With r²SCAN+rVV10, we obtain for a Si atom (in C3H9O4Si; bonded to 2 O and C, and to O of the surface) of the adsorbed product of the step O-SiHMe(OEt)* + O3 → O-SiMe(OEt)(OOOH)* (earlier: SiHMe(OEt)2 binds at O-H and loses OEt as EtOH) on α-cristobalite SiO2(101) surface with 4.9 single silanol groups per nm² (at a coverage of 0.61/nm²) (remark: the product may have lower forms) a d_min(Si–O) of 1.64 angstrom, a longest Si–O bond length of 1.68 angstrom, a Si-C bond distance of 1.83 angstrom, a silicon–oxygen bond distance to the surface of 1.61 angstrom and a vertical offset Δz from the highest non-H atom of the pre-adsorption surface of 1.2 angstrom.